Calculated properties

crystal; space group; functional; K_0 [GPa]
TaWN; P31m; MACE-MPA-0 (machine-learned potential); 267
Au6Ag5Cu; Immm; PET-OMAD-S (machine-learned potential); 140
Ba3In2As4; C2/m; PBEsol; 33
CsZnI3; C2/m; MACE-MPA-0 (machine-learned potential); 5